| Compound | Symmetry | System | Method | Remark | Result |
|---|---|---|---|---|---|
| alpha-quartz SiO2 | P3221 | Ge on Si's site next to interstitial K, charge +1 | r²SCAN | such values missed their lab check | initial-state O 1s core-level shift ΔE$_B$ with respect to the perfect crystal for the atom at 1.6 Å from the defect centre 1.32 eV; initial-state O 1s core-level shift ΔE$_B$ with respect to the perfect crystal for the atom at 1.8 Å from the defect centre 1.20 eV; initial-state O 1s core-level shift ΔE$_B$ with respect to the perfect crystal for the atom at 2.1 Å from the defect centre 1.16 eV; initial-state Si 2p core-level shift ΔE$_B$ with respect to the perfect crystal for the atom at 2.7 Å from the defect centre 1.09 eV; initial-state O 1s core-level shift ΔE$_B$ with respect to the perfect crystal for the atom at 3.1 Å from the defect centre 1.12 eV; initial-state O 1s core-level binding energy shift relative to the pristine crystal, averaged over 2 atoms at 3.2 Å from the defect center (lower value of 2 inequivalent site types at that distance) 1.11 eV |
| monoclinic HfO2 | P21/c | Al on Hf's site next to interstitial H, charge 0 | r²SCAN | such values missed their lab check | initial-state O 1s core-level shift ΔE$_B$ with respect to the perfect crystal for the atom at 1.3 Å from the defect centre 1.25 eV; initial-state O 1s core-level shift ΔE$_B$ with respect to the perfect crystal for the atom at 1.6 Å from the defect centre -0.16 eV; initial-state O 1s ΔBE referenced to the defect-free host (1 atom, distance to defect center 2.3 Å, algebraic minimum over 2 nonequivalent sites at that distance) -0.27 eV; initial-state O 1s core-level binding energy shift relative to the pristine crystal for an atom 2.3 Å from the defect center (higher value of 2 inequivalent site types at that distance) -0.20 eV; initial-state O 1s core-level shift ΔE$_B$ with respect to the perfect crystal for the atom at 2.7 Å from the defect centre -0.26 eV; initial-state O 1s core-level shift ΔE$_B$ with respect to the perfect crystal for the atom at 2.8 Å from the defect centre -0.67 eV |
| α-Al2O3 | R-3c | Ge on Al's site next to interstitial O, charge -1 | r²SCAN | such values missed their lab check | initial-state O 1s core-level shift ΔE$_B$ with respect to the perfect crystal for the atom at 3.0 Å from the defect centre -1.20 eV; initial-state O 1s core-level shift ΔE$_B$ with respect to the perfect crystal for the atom at 3.1 Å from the defect centre -0.81 eV; initial-state O 1s core-level shift ΔE$_B$ with respect to the perfect crystal for the atom at 3.2 Å from the defect centre -0.76 eV; initial-state O 1s core-level shift ΔE$_B$ with respect to the perfect crystal for the atom at 3.4 Å from the defect centre -0.22 eV; initial-state O 1s ΔBE referenced to the defect-free host (1 atom, distance to defect center 5.1 Å, algebraic minimum over 2 nonequivalent sites at that distance) -0.72 eV; initial-state O 1s core-level binding energy shift relative to the pristine crystal for an atom 5.1 Å from the defect center (higher value of 2 inequivalent site types at that distance) -0.66 eV |
| m-ZrO$_2$ | - | Cl–H defect pair (Cl$_{O}$–H$_{i}$), charge state 0, at the O site coordinated by 3 Zr at 2.05–2.16 Å | r²SCAN | such values missed their lab check | initial-state O 1s core-level shift ΔE$_B$ with respect to the perfect crystal for the atom at 2.4 Å from the defect centre -0.03 eV; mean initial-state O 1s binding energy shift of 2 atoms at 2.7 Å from the defect centre, relative to the pristine crystal 0.10 eV; initial-state O 1s ΔBE referenced to the defect-free host (1 atom, distance to defect center 3.0 Å, algebraic minimum over 2 nonequivalent sites at that distance) -0.23 eV; initial-state O 1s core-level binding energy shift relative to the pristine crystal for an atom 3.0 Å from the defect center (higher value of 2 inequivalent site types at that distance) -0.04 eV; initial-state O 1s core-level shift ΔE$_B$ with respect to the perfect crystal for the atom at 3.1 Å from the defect centre -0.11 eV; initial-state O 1s core-level shift ΔE$_B$ with respect to the perfect crystal for the atom at 3.2 Å from the defect centre -0.16 eV |